DFT results

Cr12Ge6O27Cl4F2(001) surface [#5] by r²SCAN+U+rVV10 => surface energy 0.05 J/m²
HfSn2O6 [Cmmm] by r2SCAN => bulk modulus 213 GPa
ordered Ti3In0.5Ga0.5 [#65] by r2SCAN => energy of formation -0.25 eV per atom
Ni2Ge(101) surface [#62], treated as non-magnetic by r2SCAN => work function 4.84 eV
Y3AlO6(21-31) surface [#148] by r2SCAN => ionization potential 5.41 eV
Mn3VON3 [#160] by r2SCAN => calculated band gap 0.00 eV
Cu2Cd2Zn5GeS10 [#25] by r²SCAN+rVV10 => shear modulus 29 GPa, Young's modulus 78 GPa
TlSmSe2 [#166] by r2SCAN (remark: 4f levels left out) => calculated band gap 1.50 eV
NaMo3O2N2 [#11] by PBEsol => energy of formation -1.20 eV per atom
Cu6Sn4Si6P12S [#217] by HSE06 => calculated least direct gap 1.28 eV
NbNi6Al [Fm-3m] by r2SCAN => density 8.52 g/cm³, cohesive energy 5.07 eV/atom, states at Fermi level 0.172 per eV per atom
LaHoSiO4Te [Pbcm] by r2SCAN => energy of formation -3.19 eV per atom
Sr2ScRhO6 [#14], V_O^{0}, at the O-rich extreme by r2SCAN => defect formation energy 2.48 eV
ZrSiBi [I4/mmm] by r²SCAN+rVV10 => energy of formation -0.46 eV per atom
Pd5Tl3 [#51], V_Pd^{0} by r2SCAN => change of the net moment by a vacancy 0.00 μB
pyrite-type SnN2 by HSE06 => calculated least direct gap 2.61 eV, calculated band gap with spin-orbit coupling 2.35 eV
pyrochlore Sm2Sn2O7 by HSE06 (remark: 4f levels left out) => calculated least direct gap 4.51 eV
ZnAs2O4 [#14] by HSE06 => calculated band gap 4.83 eV
Mn4GeSi [P4mm], (111) surface by r2SCAN => surface energy 1.43 J/m²
rosiaite-type PbSb2O6 by r2SCAN => bulk modulus 106 GPa
LiAlSi2O3N2 [#194] by r2SCAN => volume 9.5 Å³ per atom
Be11CrSe12 [#43] by r²SCANh => volume 19.5 Å³ per atom
RbNaTl2V2O7 [#143] by r2SCAN => energy of formation -2.17 eV per atom
Al3VO6 [#148] by r²SCAN+U => energy of formation -3.14 eV per atom